Crystal; Case; Theory; Remark; Core-level Rh 3d5/2 binding energy (from the Fermi level, calibrated to one measured line) [eV]; Core-level Rh 3d5/2 binding-energy shift (relative to the substrate's own line) [eV]
bare (111)-oriented rhodium surface; "surface Rh atom (bonded to 9 Rh, and to Cl of the adsorbate; level with the adsorbate-free surface's top heavy atom; one of 8 alike) beside reacted PCl3 (split into P (on Rh) and 3 × Cl (on Rh)), θ = 1.01 nm⁻²"; PBEsol ΔSCF on r2SCAN+rVV10 geometries; "its lab check passed, but had no case like this; other products may be lower"; 306.89; -0.33